Simulation summary

- InGaZnO₄ in a low-density amorphous state at 5.53 g/cm³, O atom (bonded to 3 Ga; to 4 Ga without the defect; 2.21 Å from the defect) at an O vacancy (charge +2; the missing O was bonded to 3 Ga and 1 Zn; nearest metals Ga at 2.1 Å, Zn at 2.3 Å, Ga at 2.4 Å, Ga at 2.4 Å and Ga at 3.1 Å): HSE06 on r2SCAN geometries (remark: such values missed their lab check; a learned potential made the glass) oxygen-17 quadrupolar coupling C_Q 5.24 MHz
- amorphous oxide with a metal composition of In:Ga:Zn = 3:1:1, O atom (bonded to 1 In, 1 Ga and 1 Zn; 3.99 Å from the defect) at interstitial H (charge -1; as a hydroxyl; nearest metals Zn at 2.3 Å, Zn at 2.4 Å, Ga at 2.5 Å, Ga at 2.6 Å and In at 2.6 Å): HSE06 on r2SCAN geometries (remark: such values missed their lab check; a learned potential made the glass; it may ionize in a larger cell; metals trap two of the electrons, and in HSE06 such forms are almost never as stable as charge +1) oxygen-17 quadrupolar coupling C_Q 5.24 MHz
- amorphous oxide with a metal composition of In:Ga:Zn = 1:3:6, O atom (bonded to 1 Ga and 2 Zn; to 1 Ga and 3 Zn without the defect; 2.84 Å from the defect) at an O vacancy (charge +2; the missing O was bonded to 2 Ga and 2 Zn; nearest metals Zn at 2.4 Å, Ga at 2.4 Å, Zn at 2.5 Å, Ga at 3.0 Å and Zn at 3.1 Å): HSE06 on r2SCAN geometries (remark: such values missed their lab check; a learned potential made the glass) oxygen-17 quadrupolar coupling C_Q 6.48 MHz
- amorphous oxide with a metal composition of In:Ga:Zn = 4:2:3, O atom (bonded to 2 In and 2 Ga at 1.94 to 2.25 Å), defect-free, quenched sample 2: r2SCAN with semicore states (remark: such values missed their lab check; a learned potential made the glass) oxygen-17 quadrupolar coupling C_Q 3.65 MHz
- amorphous oxide with a metal composition of In:Ga:Zn = 2:2:1, O atom (bonded to 2 Ga and 1 Zn at 1.83 to 2.02 Å), defect-free, quenched sample 1: r²SCAN (remark: such values missed their lab check; a learned potential made the glass) oxygen-17 quadrupolar coupling C_Q 4.58 MHz, quadrupole asymmetry parameter η 0.58
- amorphous oxide with a metal composition of In:Ga:Zn = 1:1:4, O atom (bonded to 1 In, 1 Ga and 1 Zn; 3.33 Å from the defect) at interstitial H (charge +1; as a hydroxyl; nearest metals Ga at 2.5 Å, Zn at 2.5 Å, Zn at 2.6 Å, Zn at 2.7 Å and In at 2.8 Å): HSE06 on r2SCAN geometries (remark: such values missed their lab check; a learned potential made the glass) oxygen-17 quadrupolar coupling C_Q 5.20 MHz
- a-Ga₂O₃, O atom (bonded to 3 Ga; 2.83 Å from the defect) (the lower in coupling of 2 such) at an O vacancy holding one H (charge +1; as H on metal; the missing O was bonded to 3 Ga; nearest metals Ga at 1.8 Å, Ga at 2.0 Å, Ga at 2.9 Å, Ga at 3.0 Å and Ga at 3.4 Å): HSE06 on r2SCAN geometries (remark: such values missed their lab check; a learned potential made the glass) oxygen-17 quadrupolar coupling C_Q 5.47 MHz
- amorphous oxide with a metal composition of In:Ga:Zn = 5:1:3, O atom (bonded to 3 In and 1 Zn; 3.56 Å from the defect) at an O vacancy (charge 0; the missing O was bonded to 2 In and 1 Zn; nearest metals In at 1.4 Å, In at 2.1 Å, Zn at 2.2 Å, In at 3.2 Å and Zn at 3.3 Å): LAK on r2SCAN geometries (remark: such values missed their lab check; a learned potential made the glass) oxygen-17 quadrupolar coupling C_Q -1.12 MHz
- amorphous In-Ga-Zn oxide (In:Ga:Zn = 1:1:2), O atom (bonded to 1 In, 1 Ga and 1 Zn at 1.86 to 2.10 Å), defect-free, quenched sample 3: r2SCAN with semicore states (remark: such values missed their lab check; a learned potential made the glass) oxygen-17 quadrupolar coupling C_Q 4.71 MHz
- amorphous In-Ga-Zn oxide (In:Ga:Zn = 4:1:1), O atom (bonded to 3 In and 1 Zn; 3.35 Å from the defect) at an O vacancy holding one H (charge +1; as H on metal; the missing O was bonded to 1 In and 2 Ga; nearest metals Ga at 1.8 Å, In at 2.3 Å, Ga at 2.7 Å, In at 3.6 Å and In at 3.6 Å): r²SCAN (remark: such values missed their lab check; a learned potential made the glass; the sign means little, as η is near 1) oxygen-17 quadrupolar coupling C_Q 3.03 MHz, quadrupole asymmetry parameter η 0.93
- amorphous oxide with a metal composition of In:Ga:Zn = 3:1:2, O atom (bonded to 2 In and 1 Ga at 1.80 to 2.24 Å), defect-free, quenched sample 3: r²SCAN (remark: such values missed their lab check; a learned potential made the glass) oxygen-17 quadrupolar coupling C_Q 4.94 MHz, quadrupole asymmetry parameter η 0.56
- amorphous oxide with a metal composition of In:Ga:Zn = 2:1:2, O atom (bonded to 2 In and 1 Zn; 3.44 Å from the defect) at an O vacancy (charge +2; the missing O was bonded to 1 In and 3 Zn; nearest metals Zn at 1.8 Å, Zn at 2.7 Å, In at 3.1 Å, Zn at 3.5 Å and Ga at 3.6 Å): LAK on r2SCAN geometries (remark: such values missed their lab check; a learned potential made the glass; includes a lasting rearrangement of the glass; the sign means little, as η is near 1) oxygen-17 quadrupolar coupling C_Q -2.33 MHz
- amorphous oxide with a metal composition of In:Ga:Zn = 1:2:1, O atom (bonded to 2 In and 1 Ga; to 1 In, 1 Ga and 1 Zn without the defect; 2.78 Å from the defect) at interstitial H (charge +1; as a hydroxyl; nearest metals Ga at 2.5 Å, Ga at 2.5 Å, In at 2.6 Å, Ga at 2.9 Å and Ga at 3.3 Å): r²SCAN (remark: such values missed their lab check; a learned potential made the glass) oxygen-17 quadrupolar coupling C_Q 5.60 MHz, quadrupole asymmetry parameter η 0.23
- amorphous indium-gallium oxide (2:1 In:Ga), O atom (bonded to 1 In and 2 Ga at 1.84 to 2.13 Å), defect-free, quenched sample 2: r²SCAN (remark: such values missed their lab check; a learned potential made the glass) oxygen-17 quadrupolar coupling C_Q 5.47 MHz, quadrupole asymmetry parameter η 0.13
- amorphous indium-zinc oxide (5:1 In:Zn), O atom (bonded to 3 In and 1 Zn; to 4 In and 1 Zn without the defect; 3.32 Å from the defect) at an O vacancy (charge 0; the missing O was bonded to 4 In; nearest metals In at 1.8 Å, In at 2.0 Å, In at 2.8 Å, In at 2.8 Å and In at 3.7 Å): r²SCAN (remark: such values missed their lab check; a learned potential made the glass; the structure isn't a minimum in HSE06; it may ionize in a larger cell; includes a lasting rearrangement of the glass) oxygen-17 quadrupolar coupling C_Q -1.78 MHz, quadrupole asymmetry parameter η 0.13
- amorphous Ga-Zn oxide (Ga:Zn = 1:5), O atom (bonded to 1 Ga and 2 Zn; 3.18 Å from the defect) at an O vacancy holding one H (charge +1; as H on metal; the missing O was bonded to 1 Ga and 3 Zn; nearest metals Zn at 1.5 Å, Zn at 2.1 Å, Zn at 2.1 Å, Ga at 2.4 Å and Zn at 3.4 Å): HSE06 on r2SCAN geometries (remark: such values missed their lab check; a learned potential made the glass) oxygen-17 quadrupolar coupling C_Q 5.71 MHz
- amorphous indium-zinc oxide (1:3 In:Zn), O atom (bonded to 2 In and 2 Zn; 3.27 Å from the defect) at an O vacancy holding one H (charge -1; as H on metal; the missing O was bonded to 1 In and 3 Zn; nearest metals In at 1.4 Å, Zn at 1.8 Å, Zn at 2.1 Å, Zn at 2.7 Å and Zn at 3.3 Å): LAK on r2SCAN geometries (remark: such values missed their lab check; a learned potential made the glass; it may ionize in a larger cell; metals trap two of the electrons, and in HSE06 such forms are almost never as stable as charge +1) oxygen-17 quadrupolar coupling C_Q 2.59 MHz
- amorphous oxide with a metal composition of In:Ga:Zn = 2:1:3, O atom (bonded to 2 In, 1 Ga and 1 Zn; 2.73 Å from the defect) at interstitial H (charge +1; as a hydroxyl; nearest metals Zn at 2.3 Å, Zn at 2.4 Å, Ga at 2.5 Å, In at 2.9 Å and In at 2.9 Å): r²SCAN (remark: such values missed their lab check; a learned potential made the glass) oxygen-17 quadrupolar coupling C_Q 3.37 MHz, quadrupole asymmetry parameter η 0.37
- amorphous indium-gallium oxide (3:1 In:Ga), O atom (bonded to 4 In at 2.15 to 2.38 Å), defect-free, quenched sample 1: r²SCAN (remark: such values missed their lab check; a learned potential made the glass) oxygen-17 quadrupolar coupling C_Q 1.82 MHz, quadrupole asymmetry parameter η 0.57
- amorphous gallium-zinc oxide (5:1 Ga:Zn), O atom (bonded to 1 Ga and 2 Zn; 2.83 Å from the defect) at an O vacancy holding one H (charge +1; as H on metal; the missing O was bonded to 3 Ga; nearest metals Ga at 1.7 Å, Ga at 1.8 Å, Ga at 2.2 Å, Ga at 3.5 Å and Ga at 3.5 Å): r²SCAN (remark: such values missed their lab check; a learned potential made the glass) oxygen-17 quadrupolar coupling C_Q 4.72 MHz, quadrupole asymmetry parameter η 0.82